Simulation summary

Ba-Sr-Ca-Ag compound BaSrCa2Ag2 (Amm2), 1 + 1 superlattice | PBEsol | density of states within about 0.4 eV of the Fermi level 0.908 states/eV per atom
Hf-Co-Pd compound Hf2CoPd (Amm2) | LAK | density of states within about 0.4 eV of the Fermi level 0.675 states/eV per atom
Hf2Sn (I4/mmm) | HSE06 | density of states within about 0.4 eV of the Fermi level 0.396 states/eV per atom
yttrium lutetium lanthanum oxide (YLuLa6O2) (P4/mmm), 1 + 1 superlattice | PBEsol | density of states within about 0.4 eV of the Fermi level 0.946 states/eV per atom
Bi4Se2S (R-3m) | r2SCAN+D3(BJ) | density of states within about 0.4 eV of the Fermi level 0.135 states/eV per atom
Ba-Pt-Ag-Au compound BaPt2Ag2Au (Cccm) | PBEsol | density of states within about 0.4 eV of the Fermi level 0.381 states/eV per atom | shear modulus (Hill average) 43.87 GPa | Young's modulus (Hill average) 116.5 GPa | highest zone-centre vibration of the computed cell 218.5 cm⁻¹ | Poisson's ratio (Hill average) 0.328 | longitudinal speed of sound in a polycrystal 3.654 km/s
rock-salt VN (Fm-3m) | LDA | density of states within about 0.4 eV of the Fermi level 0.863 states/eV per atom
CuAl2-type dichromium boride | HSE06 | density of states within about 0.4 eV of the Fermi level 0.436 states/eV per atom
TiNbIr2SiGe (P3m1), 1 + 1 superlattice | WC (remark: doubtful: the cells may differ in a second way, such as a distortion that only some of them made, so their differences needn't come from the stated change) | density of states within about 0.4 eV of the Fermi level 0.472 states/eV per atom
ordered YZn0.5Mg0.5 (P4/mmm) | PBEsol | density of states within about 0.4 eV of the Fermi level 0.934 states/eV per atom
sodium titanium disulfide (P-3m1) | r2SCAN | density of states within about 0.4 eV of the Fermi level 0.568 states/eV per atom
Fe-Pd-Pt-Ni compound Fe3Pd2Pt2Ni (I4mm), 1 + 1 superlattice | PBEsol | density of states within about 0.4 eV of the Fermi level 0.874 states/eV per atom | spin polarisation near the Fermi level -48.46 % | largest spin moment on one atom 3.079 μB | magnetocrystalline anisotropy (positive for an easy axis) 0.435 meV/atom | magnetocrystalline anisotropy per volume (positive for an easy axis) 5.291 MJ/m³ | orbital moment of the most magnetic element 0.073 μB
tungsten vanadium sulfide (WVS4) (Cmm2) | LDA | density of states within about 0.4 eV of the Fermi level 0.494 states/eV per atom
Y3PSb2 (I4/mmm) | r2SCAN | density of states within about 0.4 eV of the Fermi level 0.117 states/eV per atom
HfZr3Ti3In (P-6m2), 1 + 1 superlattice | WC | density of states within about 0.4 eV of the Fermi level 1.207 states/eV per atom
MnFe6Pt (Pmm2) | MGGAC | density of states within about 0.4 eV of the Fermi level 0.624 states/eV per atom | spin polarisation near the Fermi level -49.88 % | largest spin moment on one atom 3.350 μB